- K4Au2SbP (Amm2, #38): r²SCAN+rVV10 distance between the nearest gold and phosphorus atoms 2.39 Å, distance between the nearest gold and antimony atoms 2.66 Å, NN K–K separation 3.32 Å, distance between the nearest potassium and phosphorus atoms 3.37 Å
- C9H5ClFNO2S (P2_1/c, #14): r²SCAN+rVV10 distance between the nearest carbon and hydrogen atoms 1.08 Å, distance between the nearest carbon and nitrogen atoms 1.31 Å, distance between the nearest carbon and fluorine atoms 1.34 Å, NN C–C separation 1.37 Å, distance between the nearest oxygen and sulfur atoms 1.43 Å, distance between the nearest sulfur and chlorine atoms 2.07 Å
- Zn3(VO)2(PO4)4 (Fmm2, #42): r²SCAN distance between the nearest phosphorus and oxygen atoms 1.48 Å, distance between the nearest vanadium and oxygen atoms 1.56 Å, distance between the nearest zinc and oxygen atoms 1.88 Å
- YPd2Sn (P6_3/mmc, #194): r²SCAN distance between the nearest palladium and tin atoms 2.74 Å, distance between the nearest yttrium and palladium atoms 3.00 Å
- KBaNbSe4 (P2_1/m, #11): r²SCAN+rVV10 distance between the nearest niobium and selenium atoms 2.39 Å, distance between the nearest barium and selenium atoms 3.28 Å, distance between the nearest potassium and selenium atoms 3.33 Å
- AgAu3Zn8 (Fmmm, #69): r²SCAN distance between the nearest gold and zinc atoms 2.61 Å, distance between the nearest silver and zinc atoms 2.63 Å
- C4H17B11 (P2_1/m, #11): r²SCAN+rVV10 distance between the nearest carbon and hydrogen atoms 1.09 Å, distance between the nearest hydrogen and boron atoms 1.18 Å, NN C–C separation 1.43 Å
- Ca3CuIn3Sn2 (P-62m): r²SCAN distance between the nearest copper and indium atoms 2.88 Å, distance between the nearest indium and tin atoms 3.00 Å, distance between the nearest calcium and copper atoms 3.09 Å
- Y4Cu3Zn (Pmmm, #47): r²SCAN distance between the nearest yttrium and copper atoms 2.98 Å, distance between the nearest yttrium and zinc atoms 3.02 Å
- Co2As (P-62m): r²SCAN distance between the nearest cobalt and arsenic atoms 2.23 Å
- La5GaSe8 (I-4): r²SCAN+rVV10 distance between the nearest lanthanum and selenium atoms 3.01 Å, distance between the nearest gallium and selenium atoms 3.09 Å
- C6H5Cl3KNO5Ru (P-1): r²SCAN+rVV10 distance between the nearest ruthenium and chlorine atoms 2.36 Å, distance between the nearest potassium and oxygen atoms 2.67 Å
- Y4Te3Se (R-3m): r²SCAN+rVV10 distance between the nearest yttrium and selenium atoms 2.86 Å, distance between the nearest yttrium and tellurium atoms 3.01 Å
- Nb2CoAu (P4/mmm, #123): r²SCAN distance between the nearest niobium and cobalt atoms 2.66 Å, NN Au–Au separation 2.80 Å
- BaTiNiP2 (I-4m2, #119): r²SCAN distance between the nearest nickel and phosphorus atoms 2.37 Å, distance between the nearest titanium and phosphorus atoms 2.37 Å, distance between the nearest barium and phosphorus atoms 3.39 Å
- CeRuSnH2 (P6_3/mmc, #194): r²SCAN distance between the nearest ruthenium and hydrogen atoms 1.72 Å, distance between the nearest tin and hydrogen atoms 2.60 Å, distance between the nearest cerium and hydrogen atoms 2.65 Å
- FeGeOS (P212121): r²SCAN distance between the nearest germanium and oxygen atoms 1.85 Å, distance between the nearest iron and oxygen atoms 1.98 Å, distance between the nearest germanium and sulfur atoms 2.32 Å
- C4H6AgF6N2Sb (P21/c): r²SCAN+rVV10 distance between the nearest carbon and hydrogen atoms 1.09 Å, distance between the nearest carbon and nitrogen atoms 1.15 Å, distance between the nearest antimony and fluorine atoms 1.89 Å, distance between the nearest silver and nitrogen atoms 2.08 Å
- MgZrCr (P4/nmm, #129): r²SCAN NN Cr–Cr separation 2.54 Å, distance between the nearest zirconium and chromium atoms 2.89 Å, NN Mg–Mg separation 3.04 Å
- Sc2RhGa3 (Fmmm, #69): r²SCAN distance between the nearest rhodium and gallium atoms 2.48 Å, distance between the nearest scandium and rhodium atoms 2.89 Å, distance between the nearest scandium and gallium atoms 2.94 Å
- YCo (Pm-3m, #221): r²SCAN distance between the nearest yttrium and cobalt atoms 2.94 Å
- Y3Ti2Al9 (Immm, #71): r²SCAN NN Al–Al separation 2.59 Å, distance between the nearest titanium and aluminum atoms 2.72 Å, distance between the nearest yttrium and aluminum atoms 3.14 Å
- CdBiSb (P1, #1): r²SCAN+rVV10 distance between the nearest cadmium and antimony atoms 2.93 Å, distance between the nearest cadmium and bismuth atoms 3.04 Å, distance between the nearest bismuth and antimony atoms 3.12 Å
- CoPuO4 (Cmmm, #65): r²SCAN+U distance between the nearest plutonium and oxygen atoms 1.91 Å, distance between the nearest cobalt and oxygen atoms 1.96 Å
- Sc4CoPd2Ag (R-3m, #166): r²SCAN distance between the nearest scandium and cobalt atoms 2.73 Å, distance between the nearest scandium and palladium atoms 2.76 Å, distance between the nearest scandium and silver atoms 2.90 Å
- Zn7Ga5 (C2/m, #12): r²SCAN NN Zn–Zn separation 2.63 Å, distance between the nearest zinc and gallium atoms 2.65 Å
- Sc2Pt3CuSi4 (P-4m2, #115): r²SCAN distance between the nearest platinum and silicon atoms 2.35 Å, distance between the nearest copper and silicon atoms 2.42 Å, distance between the nearest scandium and silicon atoms 2.92 Å
- MgInBi (Pnma, #62): r²SCAN+rVV10 distance between the nearest magnesium and bismuth atoms 2.98 Å, distance between the nearest indium and bismuth atoms 3.14 Å
- C10H8N6O7 (P-1, #2): r²SCAN+rVV10 distance between the nearest hydrogen and nitrogen atoms 1.02 Å, distance between the nearest carbon and hydrogen atoms 1.08 Å, distance between the nearest oxygen and nitrogen atoms 1.22 Å, distance between the nearest carbon and oxygen atoms 1.25 Å, distance between the nearest carbon and nitrogen atoms 1.32 Å, NN C–C separation 1.36 Å
- BaPd2Zn2 (Fddd, #70): r²SCAN distance between the nearest palladium and zinc atoms 2.50 Å, distance between the nearest barium and zinc atoms 3.40 Å
- CsMoO2(NO3)3 (C2, #5): r²SCAN distance between the nearest nitrogen and oxygen atoms 1.21 Å, distance between the nearest molybdenum and oxygen atoms 1.68 Å, distance between the nearest cesium and oxygen atoms 3.12 Å
- AgMn3Cr8S16 (R3m, #160): r²SCAN distance between the nearest manganese and sulfur atoms 2.36 Å, distance between the nearest chromium and sulfur atoms 2.38 Å, distance between the nearest silver and sulfur atoms 2.45 Å